{"compound": "SrPaMoO6", "space_group": "P-31c, No. 163", "method": "r2SCAN", "average volume per atom [Å³ per atom]": 15.5}
{"compound": "SrFeOSe", "space_group": "Pnma, No. 62", "method": "r2SCAN", "average volume per atom [Å³ per atom]": 20.9}